Calculated properties

When Cs3Cd2CoF9 [Amm2] is calculated with PBE+U, the net magnetization is 0.20 μB per atom. We ran LDA on PtPdNi2 [I-4m2, No. 119] and found that its net magnetization is 0.51 μB per atom. When HfVCSi [R3m] (at 5 GPa) is calculated with LAK, the net magnetization is 0.19 μB per atom. When Na6CrO5 [Cmcm, No. 63] is calculated with r²SCAN, the net magnetization is 0.17 μB per atom.